AlAgO2 (space group No. 156) was studied in DFT (PBE), where its formation energy equals -1.56 eV/atom.